DFT results

- ordered Hg0.25Zn0.75S0.5Se0.5 (#38), +2% equibiaxial strain in (010): Stillinger-Weber (force field) cell volume per atom 23 Å3/atom
- BaSrAsI (#160): HSE06@PBE computed lowest direct bandgap 2.026 eV
- Hf3Nb3Al2C4 (#164), uniaxially strained by +1.5% along [0001], zero transverse strain: revPBE density of states within about 0.4 eV of the Fermi energy 0.316 states/eV per atom
- ordered Mo0.5W0.5S2 (#187), at 1 GPa: PBE+D3(BJ) a-axis lattice constant 3.142 Å, c 11.95 Å, density ρ 6.635 g/cm³, mean NN distance 2.400 Å, average nearest-neighbor distance at the 6-coordinate W site 2.404 Å
- ordered HgS0.25Se0.75 (#156), +1.2% equibiaxial strain in (0001): PET-OMAD-S (machine-learned potential) E(ε) − E(0) 2.107 meV/atom, mean in-plane stress (negative in compression) 0.977 GPa
- ordered Ta0.5Nb0.5N (#44): PBEsol (remark: doubtful) mean electronic dielectric constant ε∞ 23.18, static refractive index n(0) averaged over directions 4.814
- Fe5Co4Ni (Cmmm), +2.4% biaxial strain in the (001) plane, other dimensions held: EAM (force field) E(ε) − E(0) 14.33 meV/atom, mean in-plane stress (negative in compression) 8.056 GPa
- Co2V4Si5 (#72): PBE net magnetization 0.1 μB/atom